[PBEsol] MoP₄Ta₂W in Cm, neutral vacancy on the phosphorus sublattice (V_P) (next to 1 Mo, 2 Ta and 3 W), 24-atom cell, from the pure elements: formation energy = 3.8 eV
[PBEsol] LaAgSb2 in P4/nmm, neutral Sb vacancy (4-fold site), 32-atom cell, from the pure elements: formation energy = 2.1 eV